Compound & Space group & Theory & Occupied As 4s band centre relative to E$_F$ [eV] & Number of 4p electrons per arsenic atom in filled states & Occupied As 4p band centre relative to E$_F$ [eV] \\
\hline
tetragonal EuRu$_2$As$_2$ & I4/mmm & r²SCAN & -12.21 & 3.3 & -4.62 \\